Simulation summary

bare Al(111), surface Al atom (bonded to 7 Al, and to O of the adsorbate; 0.2 Å above the adsorbate-free surface's top heavy atom) beside intact adsorbed HCOOH, coverage 0.91 per nm² / r2SCAN ΔSCF on r2SCAN+rVV10 geometries (remark: its lab check passed, but had no case like this) / Al 2p3/2 core-level binding energy (CLBE, Fermi-level reference, aligned to one measured peak): 72.87 eV / EB(Al 2p3/2) − EB(substrate Al 2p3/2): 0.22 eV / initial-state contribution to the Al 2p3/2 core-level shift relative to the substrate peak: 0.05 eV / final-state term of ΔEB(Al 2p3/2) relative to the substrate peak: 0.17 eV
bare GaAs(110), Al atom (bonded to 3 C, and to As of the surface) of intact adsorbed AlMe3, coverage 0.74 per nm² / PBEsol ΔSCF on r2SCAN+rVV10 geometries (remark: its lab check passed, but had no case like this; its calibration, in a metal, may not carry over) / Al 2p3/2 binding energy (referenced to the vacuum level of the adsorbate-free surface, calibrated to one measured line): 78.05 eV
OH/H-terminated AlN(10-10) (one OH on each top-layer Al, one H on each top-layer N), surface Al atom (bonded to 3 N, and to 2 F of the adsorbate; 1.6 Å below the adsorbate-free surface's top heavy atom) beside reacted WF6 (turned into F6OW (with O from the slab, on Al)), θ = 1.08 nm⁻² / r2SCAN ΔSCF on r2SCAN+rVV10 geometries (remark: its lab check passed, but had no case like this; the surface is metastable, as it has a lower form; its calibration, in a metal, may not carry over; other products may be lower) / Al 2p3/2 binding energy (referenced to the vacuum level of the adsorbate-free surface, calibrated to one measured line): 79.32 eV
adsorbate-free Co(0001), Al atom (bonded to 3 Cl, and to Co of the surface) of intact adsorbed AlCl3, θ = 1.19 nm⁻² / r2SCAN ΔSCF on r2SCAN+rVV10 geometries (remark: its lab check passed, but had no case like this; its calibration, in a metal, may not carry over; at best metastable, as a reacted form is lower) / Al 2p3/2 core-level binding energy (CLBE, Fermi-level reference, aligned to one measured peak): 73.82 eV
α-cristobalite-type SiO2(101) with a surface OCH3 concentration of 4.9 × 10¹⁸ m⁻², Al atom (in CH3AlCl; bonded to C and Cl, and to 2 O of the surface) of reacted AlMe2Cl (split into CH3AlCl (on O) and C2H6 (with CH3 from the slab, with no bond to the surface)), θ = 0.61 nm⁻² / r2SCAN ΔSCF on r2SCAN+rVV10 geometries (remark: its lab check passed, but had no case like this; its calibration, in a metal, may not carry over; other products may be lower) / Al 2p3/2 binding energy (referenced to the vacuum level of the adsorbate-free surface, calibrated to one measured line): 78.75 eV
Si0.5Ge0.5(100) with every Si–Ge dimer saturated by OH (on Si) and H (on Ge), adjacent dimers in a row oppositely oriented, Al atom (in C2H6Al; bonded to 2 C, and to O of the surface) of reacted AlMe3 (split into C2H7AlO (with OH from the slab, with no bond to the surface) and CH3 (on Si)), θ = 0.82 nm⁻² / HSE06 ΔSCF on r2SCAN+rVV10 geometries (remark: its lab check passed, but had no case like this; one random arrangement of the alloy; its calibration, in a metal, may not carry over; other products may be lower) / Al 2p3/2 binding energy (referenced to the vacuum level of the adsorbate-free surface, calibrated to one measured line): 77.82 eV